Calculated properties

rev-vdW-DF2 gives the reaction Ru(acac)2(CO)2* → Ru(CH3C(O)CHC(CH2)O)(acac)(CO)2* + H* on Ru(10-15) precovered with 5.9 CO per nm² (1.69 nm² cell, acac: acetylacetonate) (remark: this method missed its lab check on clean surfaces' barriers; it binds differently on the clean surface) a ΔE_a,app (covered − clean), with gas-phase reference states of 1.01 eV.